Simulation summary

With HSE12s, we obtain for trigonal HfSeTe [No. 156] (+3% equibiaxial strain in (0001), other strain components zero) a computed band gap of 0.76 eV.

Calculations on trigonal RbCaSbI₆ [No. 149] (biaxially strained by +0.75% in the (0001) plane) with SG4 yield a volume of 49.1 Å³ per atom.